DFT results

Crystal & Symmetry & Functional & Electron λ_mfp(300 K) [nm] \\
\hline
CuIn2Mg3 & P4/mmm, No. 123 & phonons alone in PBEsol, at 300 K & 13.1 \\
antifluorite BBe2 & - & phonons alone in PBEsol, at 300 K & 14.4 \\
Hf2OsTc2W & P4/mmm, No. 123 & phonons alone in PBEsol, at 300 K & 37.3 \\
NiTe2Ti3Zr3 & P-62m, No. 189 & phonons alone in PBEsol, at 300 K & 3.8 \\